DFT results

According to DFT (PBEsol), the lanthanum iridium palladium silicide La2Ir3PdSi4 (space group P-4m2, No. 115) (remark: without LO-TO splitting) has a highest zone-center phonon frequency of 362 cm-1.
At the SevenNet-0 (machine-learned potential) level, the Pd-Co-Ni-In compound Pd4CoNiIn6 (space group I4/mmm, No. 139) (remark: without LO-TO splitting) shows a highest zone-center phonon frequency of 169 cm-1.
According to PET-OMAD-S (machine-learned potential), BaAg2SnSe2Te2 (space group Fmm2, No. 42) (remark: without LO-TO splitting) has a highest zone-center phonon frequency of 222 cm-1.
According to MACE-MPA-0 (machine-learned potential), Ba2Pt2Au2BiAsSn2 (space group Pm, No. 6) (remark: without LO-TO splitting) has a highest zone-center phonon frequency of 172 cm-1.